Zn(Me-amd) adsorbed on Ru(0001), Me-amd: N,N'-dimethylacetamidinate
functional: rev-vdW-DF2
remark: some starts fell apart, so it may be short-lived
shortest bond from adsorbate Zn to surface Ru: 2.52 Å
shortest bond from adsorbate N to surface Ru: 2.10 Å
longest C-N bond length within the adsorbate: 1.47 Å
C-C bond length within the adsorbate: 1.51 Å
Zn-N bond length within the adsorbate: 2.26 Å

ZnMe2 adsorbed on bare RuAl(110), non-dissociative adsorption, θ = 1.00 nm⁻²
functional: vdW-DF2
remark: at best metastable, as a reacted form is lower in r2SCAN+rVV10
shortest bond from adsorbate Zn to surface Ru: 2.66 Å